Simulation summary

PET-OMAD-S (machine-learned potential) gives Ga4BNP4 (Cm) a G_Hill of 63.00 GPa, a Young's modulus E in the Hill approximation of 157.0 GPa, a Poisson's ratio (Hill) of 0.246, a polycrystalline longitudinal sound velocity of 6.529 km/s, a v_t (polycrystal) of 3.790 km/s and a Debye temperature derived from elastic moduli of 495.0 K.

PBEsol predicts that Cs₅HF₄ (C2/m, no. 12) has a bulk modulus of 21 GPa.